Simulation summary

DD-RSH-CAM run on AlSb (aluminum antimonide), Ir_Al finished: nearest-neighbor Ir-Sb distance (charge state -1) = 2.55 Å, magnitude of the Ir displacement from its lattice site for defect charge -1 = 0.21 Å, nearest-neighbor Ir-Sb distance (charge state -2) = 2.55 Å, magnitude of the Ir displacement from its lattice site for defect charge -2 = 0.24 Å